* Ru(0001) (clean surface), (cyclopentadienyl)tris(dimethylamido)hafnium adsorbed on a full inhibitor layer of butylphosphonic acid (bound by BuPO3H2 → PC4H10O3* + ½ H2; 5.7 per nm²), 1.57 nm² surface unit cell: r²SCAN+rVV10 (remark: not checked against measurements; the reference layer relaxed to a lower form) non-dissociative adsorption energy (negative if bound) -0.64 eV
* Cu(111) (clean surface), (dimethylamino)trimethylsilane adsorbed, 0.88 nm² surface unit cell: rev-vdW-DF2//r²SCAN+rVV10 (remark: this method missed its lab check on desorption) non-dissociative adsorption energy (negative if bound) -0.66 eV
* β-phase Si3N4(0001) covered by 6.0 OH and 6.0 NH per nm², MoO2Cl2 adsorbed on a full inhibitor layer of (dimethylamino)trimethylsilane (bound by SiMe3(NMe2) + H* → SiC3H9* + C2H7N; 2.0 per nm²), less one molecule per cell,, 1.50 nm² surface unit cell: r²SCAN+rVV10 (remark: not checked against measurements; the slab has a lower form) non-dissociative adsorption energy (negative if bound) -0.76 eV
* W(110) (clean surface), tetrakis(dimethylamido)hafnium adsorbed on a full inhibitor layer of trimethoxy(phenyl)silane (bound by SiPh(OMe)3 → SiC9H13O3* + ½ H2; 1.3 per nm²), 1.48 nm² surface unit cell: optB88-vdW//r²SCAN+rVV10 (remark: not checked against measurements) non-dissociative adsorption energy (negative if bound) -1.30 eV
* SiOCH model surface of methylated a-SiO2 (2.8 Si-CH3/nm², 1.4 OH/nm²), bis(ethylcyclopentadienyl)ruthenium adsorbed on a full inhibitor layer of (tert-butyl)(dimethylamino)dimethylsilane (bound by SiMe2(tBu)(NMe2) + H* → SiC6H15* + C2H7N; 0.7 per nm²), 1.45 nm² surface unit cell: HSE06-D3(BJ)//r²SCAN+rVV10 (remark: not checked against measurements; one patch of a glass that a learned potential made; the slab may have a lower form) non-dissociative adsorption energy (negative if bound) -0.92 eV
* bare TiSi2(001) in the C54 phase, tetrakis(dimethylamido)hafnium adsorbed on a full inhibitor layer of pyridine (bound by pyridine → C5H4N* + H*; 3.8 per nm²), less one molecule per cell,, 1.57 nm² surface unit cell: optB88-vdW//r²SCAN+rVV10 (remark: not checked against measurements; the slab has a lower form) non-dissociative adsorption energy (negative if bound) -1.17 eV
* Cu2O(100) with 5.6 bridging OH/nm² (model of native copper oxide), tetrakis(dimethylamido)titanium adsorbed, 1.43 nm² surface unit cell: optB88-vdW//r²SCAN+rVV10 (remark: not checked against measurements) non-dissociative adsorption energy (negative if bound) -1.19 eV
* amorphous Al2O3 film surface with an areal OH density of 7.2/nm², bis(cyclopentadienyl)dihydridomolybdenum adsorbed on a full inhibitor layer of (dimethylamino)trimethylsilane (bound by SiMe3(NMe2) + H* → SiC3H9* + C2H7N; 2.7 per nm²), 1.11 nm² surface unit cell: r²SCAN+rVV10 (remark: not checked against measurements; one patch of a glass that a learned potential made; the slab has a lower form) non-dissociative adsorption energy (negative if bound) -0.64 eV